Calculated properties

Task: estimate the GGA-PBEsol result for orthorhombic NbTaSb2 (Imm2) (remark: doubtful).
Answer: GH 52.82 GPa, isotropic Young's modulus in the Voigt–Reuss–Hill (VRH) scheme 141.0 GPa, Voigt-Reuss-Hill Poisson ratio ν_VRH 0.335, longitudinal sound speed in the polycrystalline material 4.530 km s⁻¹, speed of sound (shear waves, polycrystal) 2.256 km s⁻¹ and θD from elastic constants 274.5 K

Task: estimate the MACE-MPA-0 (machine-learned potential) result for orthorhombic Ga2YN3 (Cmcm) (remark: without LO-TO splitting).
Answer: top zone-centre optical mode 660 cm-1